Calculated properties

| formula | system | theory | remark | IR band intensity per simulation cell (sum over both field directions parallel to the surface) [km/mol] |
|---|---|---|---|---|
| α-cristobalite SiO2(101) with 4.9 single silanols per nm² | band of the antisymmetric deformation of CH3 bonded to O (6 modes per cell) at the reacting site after the step Hf-O-H* + Ti(OMe)4 → Hf-O-Ti(OMe)3* + MeOH (earlier: HfCl4 binds at O-H and loses Cl as HCl, then H2O replaces the grafted group's Cl with OH, releasing HCl (three times)), 1.6 nm² cell | DFT-PBEsol | not checked against measurements; the product may have lower forms; rough, from few k-points | 34 |